Calculated properties

An O atom (bonded to 1 In, 1 Ga and 2 Zn; 2.76 Å from the defect) at an O vacancy (charge 0; the missing O was bonded to 1 In, 1 Ga and 2 Zn; nearest metals In at 1.7 Å, Zn at 1.9 Å, Zn at 2.1 Å, Ga at 2.6 Å and In at 3.3 Å) in amorphous InGaZnO4 was studied in DFT-r2SCAN (remark: such values missed their lab check; a learned potential made the glass), where its C_Q(¹⁷O) equals -3.52 MHz and its quadrupolar asymmetry parameter η$_Q$ equals 0.49.